Simulation summary

compound, space group, system, functional, remark, total magnetic moment per atom [μB per atom]
Fe7Co3PdNi3 intermetallic, "P4mm, tetragonal", -, DFT (r2SCAN), doubtful: it relaxed to a cell whose proportions differ from the given one's by over 8%, 2.08
NaFe2BiO6, R3, spins ferromagnetic, DFT-PBEsol, -, 0.63
strontium iron niobate (Sr2FeNbO6), "C2/m, monoclinic", uniaxially strained by +2.4% along [010], r²SCAN+rVV10, not the ground state, 0.50
Ti2CoCu intermetallic, "P4/mmm, tetragonal", at the lattice parameters of Ti2CoAu, r²SCAN+rVV10, doubtful, 0.04
FePd2Ni intermetallic, "P2/m, monoclinic", P = 12 GPa, vdW-DF-C09, -, 1.07
TaRuCoGa intermetallic, "F-43m, cubic", "biaxial ε∥ = -2%, (111) plane", LDA (VWN), -, 0.16
CrPt, P4/mmm, -, DFT-PBEsol, -, 0.00
NiMn2PdPt2Ru2, "C2/m, monoclinic", -, DFT-PBEsol, -, 0.71
cesium rubidium iron fluoride (Cs2RbFeF6), "I4/m, tetragonal", "collinear AFM, moments changing sign from one (110) plane to the next", DFT (r2SCAN), -, 0.00
Fe2WMoS8, Imm2, -, rev-vdW-DF2, -, 0.21
Fe4Pt3Mn, Pmmm, -, HISS, -, 2.29
MnAu5 intermetallic, "Cmmm, orthorhombic", -, LAK, -, 0.74